DFT results

Mo$_6$NaSe$_8$ [R-3, no. 148] by r²SCAN -> bulk modulus 43 GPa
Si$_2$Te [Cmcm, no. 63] by r2SCAN+rVV10 -> bulk modulus 38 GPa
TiOF [P4/mmm, no. 123] by r2SCAN+rVV10 -> bulk modulus 205 GPa
TiSc [Pbcm, no. 57] by r²SCAN -> bulk modulus 67 GPa
Zn$_2$MgS$_3$ [Cmc2$_1$, no. 36] by r²SCAN -> bulk modulus 71 GPa
CuCdAlS3 [C222] by r2SCAN+rVV10 -> bulk modulus 80 GPa
PaEuS$_4$ [I4$_1$/amd, no. 141] by r²SCAN -> bulk modulus 81 GPa
ReCs$_2$Cl$_6$ [Fm-3m, no. 225] by r2SCAN+rVV10 -> bulk modulus 16 GPa